First-principles data

Calculations on Ti₃S [P6₃22, #182] with SevenNet-0 (machine-learned potential) (remark: doubtful: it relaxed to a cell whose proportions differ from the given one's by over 8%) yield an E_f of -0.7 eV atom⁻¹.
With LDA, we obtain for HgBiP [R3m, #160] an E_f of 0.2 eV atom⁻¹.
With AM05, we obtain for Ti3Ru4 [I4/mmm] an E_f of -0.2 eV atom⁻¹.
Calculations on ScFeGe [I4/mmm, #139] (spins ferromagnetic) with AM05 (remark: doubtful: it includes the strain energy of another functional's geometry) yield an E_f of -0.6 eV atom⁻¹.
Calculations on MgIn2Se4 [P-42m] with HSE06 yield an E_f of -0.9 eV atom⁻¹.
With TM, we obtain for Sc3CoAg2 [P4/mmm] (remark: doubtful: it includes the strain energy of another functional's geometry) an E_f of -0.3 eV atom⁻¹.
With r2SCAN, we obtain for Pd₃Ni₂GeSi₄ [Amm2, #38] an E_f of -0.2 eV atom⁻¹.
Calculations on As₂STe₂ [R-3m, #166] with optB88-vdW (remark: doubtful: it includes the strain energy of another functional's geometry) yield an E_f of -0.1 eV atom⁻¹.
Calculations on Sc5Pt4Si [P4/mmm] with AM05 (remark: doubtful: it includes the strain energy of another functional's geometry) yield an E_f of -1.0 eV atom⁻¹.
With MS2, we obtain for BeCu₂GeS₄ [I-4, #82] (remark: doubtful: it includes the strain energy of another functional's geometry) an E_f of -0.5 eV atom⁻¹.
Calculations on CdSb₂S₄ [R-3m, #166] with r2SCAN+D3(BJ) yield an E_f of -0.4 eV atom⁻¹.
With SevenNet-l3i5 (machine-learned potential), we obtain for Fe2Co4AlSi [P4/nmm] an E_f of -0.4 eV atom⁻¹.
Calculations on MgTa₄InC₂ [P-6m2, #187] with HSE06 (remark: doubtful: it includes the strain energy of another functional's geometry) yield an E_f of -0.5 eV atom⁻¹.
With MS2, we obtain for Tl₂NbBr₄I₂ [I4/mmm, #139] (remark: doubtful: it includes the strain energy of another functional's geometry) an E_f of -0.8 eV atom⁻¹.
Calculations on MgTi2C [R3m] with WC yield an E_f of -0.5 eV atom⁻¹.
With SevenNet-l3i5 (machine-learned potential), we obtain for VSi₂C₃ [Cmc2₁, #36] (Cmc21 order with 33% unlike pairs) an E_f of -0.1 eV atom⁻¹.
With PET-OMat-S (machine-learned potential), we obtain for Ti₅Cd₃ [Cmmm, #65] an E_f of 0.1 eV atom⁻¹.
Calculations on Ta₆CAs₅ [Amm2, #38] with PET-MAD-S 1.6 (machine-learned potential) yield an E_f of -0.1 eV atom⁻¹.
Calculations on Co4Ni5 [I4/mmm] with r2SCAN (remark: doubtful: it includes the strain energy of another functional's geometry) yield an E_f of 0.0 eV atom⁻¹.
With LAK, we obtain for NiAuPd₃In [P-6m2, #187] (remark: doubtful: it includes the strain energy of another functional's geometry) an E_f of -0.1 eV atom⁻¹.
With r2SCAN, we obtain for SbGa₃N₂P₂ [P3m1, #156] an E_f of 0.0 eV atom⁻¹.
Calculations on Lu₂AsTe [P6₃/mmc, #194] with r2SCAN yield an E_f of -1.6 eV atom⁻¹.
With SevenNet-l3i5 (machine-learned potential), we obtain for Na2AlBO4 [I-4] an E_f of -2.4 eV atom⁻¹.
Calculations on LaCoZn [P-62m] with optB86b-vdW (remark: doubtful: it includes the strain energy of another functional's geometry) yield an E_f of -0.2 eV atom⁻¹.
Calculations on Ca₂ZnSO₆ [R-3, #148] with r2SCAN yield an E_f of -2.1 eV atom⁻¹.
Calculations on La₂Y₂In₂O [I4/mmm, #139] with r2SCAN yield an E_f of -1.4 eV atom⁻¹.
Calculations on Fe₆IrSi [R-3m, #166] with r2SCAN+rVV10 (remark: doubtful: it includes the strain energy of another functional's geometry) yield an E_f of -0.2 eV atom⁻¹.
Calculations on Be₃CdS₄ [P-43m, #215] with MS-PBEl yield an E_f of -0.9 eV atom⁻¹.
With SCAN+rVV10, we obtain for La₂Cu₂Cd [Immm, #71] (remark: doubtful: it includes the strain energy of another functional's geometry) an E_f of -0.3 eV atom⁻¹.
Calculations on CsCl-type plutonium monoselenide with r2SCAN yield an E_f of -1.9 eV atom⁻¹.
With LDA, we obtain for SrY₂Se₄ [P2/m, #10] (remark: doubtful: it includes the strain energy of another functional's geometry) an E_f of -1.9 eV atom⁻¹.
Experimentally, W2N (Fm-3m) has a formation enthalpy of -17.2 kcal/mol (298 K). Calculations on ditungsten nitride (W₂N) [P4₂/mnm, #136] with AM05 yield an E_f of -0.1 eV atom⁻¹.